DFT results

When Y5AgIn4 (P4/mmm) is calculated with AM05 (remark: doubtful: it includes the strain energy of another functional's geometry), the E_form is -0.49 eV per atom.